HSE06+D3(BJ) gives Ca3 S4 Sb2 Te2 in #166 a lowest zone-centre optic mode frequency (negative when imaginary) of 29.79 1/cm.
PBEsol gives Al1 As1 In1 P1 in #115 (on the lattice of InAlPSb) a calculated E_g^dir of 0.339 eV.